Compound  Space group  Case  Method  Result
Sc₅PS₄  Immm  -  optB88-vdW  average DOS within approximately ±0.2 eV of the Fermi level 0.482 states/eV per atom
Mo₂WO₈  P3̄m1  2D sheet, 1-layer  HSE  average DOS within approximately ±0.2 eV of the Fermi level 0.201 states/eV per atom
TaRb₂Cl₆(111) slab  Fm3̄m  thickness t = 17.2 Å  DFT-LDA  average DOS within approximately ±0.2 eV of the Fermi level 1.096 states/eV per atom
SnZn₅Sc₆(010) slab  Cmmm  thickness t = 7.1 Å  GGA-PBEsol  average DOS within approximately ±0.2 eV of the Fermi level 0.992 states/eV per atom
Zr4ZnInC2  P-6m2  -  r²SCAN+D3(BJ)  average DOS within approximately ±0.2 eV of the Fermi level 0.617 states/eV per atom
U₂SbN₂  I4/mmm  -  HSE  average DOS within approximately ±0.2 eV of the Fermi level 0.424 states/eV per atom; spin polarisation near the Fermi level 83.39 %; maximum spin magnetic moment on a single atom 1.303 μB
Mo₂WTa₃  P4/mmm  -  GAM  average DOS within approximately ±0.2 eV of the Fermi level 0.806 states/eV per atom
MoTa₆(101̄1) slab  R3̄  thickness t = 8.2 Å  HSE  average DOS within approximately ±0.2 eV of the Fermi level 0.831 states/eV per atom